At the r2SCAN+D3(BJ) level, orthorhombic Ti2Nb2SeS (Imma) (+2.25% shear strain between [010] and [001]) shows an average nearest-neighbor distance ⟨dNN⟩ of 2.562 Å, a minimum first-shell distance around Nb of 2.578 Å and a distance from niobium to the furthest atom in its first coordination sphere of 3.325 Å. At the PET-OMAD-S (machine-learned potential) level, Mg5SeTe4 (I-4m2) (-3% biaxial strain in the (001) plane) shows an atomic volume of 31.1 Å^3/atom. According to PET-OMat-S (machine-learned potential), hexagonal SrMg5 (P6/mmm) has an elastic stiffness coefficient c44 of 18.35 GPa, a Poisson's ratio (Hill) of 0.245, a vL (polycrystal) of 5.051 km s⁻¹, a transverse acoustic velocity vT in polycrystalline form of 2.934 km s⁻¹ and a ΘD (elastic) of 320.1 K. At the DFT-HSE06 level, SrCaMgPAs (Cmc21) shows a formation energy from the elements of -1.21 eV/atom. According to DFT-HSE06, monoclinic Cs2CaMg2S4 (C2/m) has a calculated Eg of 3.92 eV. According to MACE-MPA-0 (machine-learned potential), tetragonal Ni6Ga4AlIn (I4/mmm) has an atomic volume of 12.9 Å^3/atom. According to DFT-HSE06, rhombohedral Mg4HgSTe4 (R3m) has a cell parameter a of 4.477 Å, a lattice parameter c of 54.81 Å, a density ρ of 4.400 g/cm^3 and an average nearest-neighbor distance ⟨dNN⟩ of 2.697 Å. According to DFT-r2SCAN, monoclinic MgMn3STe3 (C2) has an atomic volume of 29.0 Å^3/atom. According to DFT-r2SCAN, tetragonal ThNBr (P4/nmm) has a calculated lowest direct band-gap energy E_dir of 3.258 eV. At the DFT-r2SCAN level, monoclinic InAlB2N4 (Pm) (-2.25% uniaxial strain along [001]) shows a strain energy per atom of 6.140 meV/atom and a uniaxial stress (tension positive) of -9.422 GPa. According to DFT-PBEsol, monoclinic AgAlGeSe2S2 (C2) has a transverse acoustic velocity vT in polycrystalline form of 2.149 km s⁻¹ and a ΘD (elastic) of 251.1 K. According to DFT-r2SCAN, trigonal MgZn5S4Se2 (P3m1) (+2% biaxial strain in the (0001) plane, other dimensions held) has an average nearest-neighbor distance ⟨dNN⟩ of 2.394 Å, a minimum first-shell distance around Se of 2.453 Å and a distance from selenium to the furthest atom in its first coordination sphere of 2.511 Å. According to DFT-PBEsol, orthorhombic Cs2SnSb2 (Ibam) has a bulk modulus B0 of 14 GPa. According to PET-OMat-S (machine-learned potential), rhombohedral Zr2VAl3 (R-3m) (+1.2% uniaxial strain along [0001]) has an atomic volume of 17.9 Å^3/atom. At the DFT-PBEsol level, rhombohedral RbTlO (R3m) shows a hole conductivity effective mass (directional harmonic mean) of 1.830 m_e, an arithmetic mean of the Voigt and Reuss shear moduli of 13.84 GPa, a Hill-averaged Young's modulus of 35.66 GPa, an elastic stiffness coefficient c11 of 50.10 GPa and an elastic stiffness coefficient c12 of 21.96 GPa. According to DFT-r2SCAN, rhombohedral Al2AsSb (R3m) has a hole conductivity effective mass (directional harmonic mean) of 0.226 m_e, an arithmetic mean of the Voigt and Reuss shear moduli of 37.44 GPa, a Hill-averaged Young's modulus of 93.93 GPa, an elastic stiffness coefficient c11 of 119.0 GPa and an elastic stiffness coefficient c12 of 37.89 GPa. At the DFT-HSE06 level, tetragonal ZnAlBO4 (I-4) (at 4 GPa) shows an atomic volume of 9.9 Å^3/atom. According to TASK, Ba2NiPdO6 (P-3m1) has a CBM effective mass of 3.21 m_e. According to DFT-PBEsol, monoclinic NiWSe4 (P2/c) has a formation energy from the elements of -0.23 eV/atom. According to DFT-PBEsol, orthorhombic BaSrPt2Ga2Sn4 (Amm2) has an atomic volume of 24.1 Å^3/atom. According to optB88-vdW, NaSrGaF6 (P312) (remark: without LO-TO splitting) has a highest Γ-point phonon frequency of 498 cm^-1. According to DFT-r2SCAN, rhombohedral KNaBa2Br6 (R3) has an atomic volume of 39.5 Å^3/atom. According to PBEsol+DMFT, hexagonal IrRh (P-6m2) has a largest local d moment surviving at long times in the paramagnet of 0.138 μ_B, a maximum short-time (τ = 0) d-shell moment of 1.317 μ_B and a ratio of the quasiparticle effective mass to the band mass of 1.120. According to DFT-PBEsol, hexagonal AgLaO2 (P6_3/mmc) has a wavenumber of the lowest-lying optical phonon at the Brillouin zone centre (negative if imaginary) of -52.12 cm^-1, an average ε∞ of 5.952, a n_avg (long-wavelength limit, mean over directions) of 2.440 and a birefringence Δn (ne − no) of -0.120.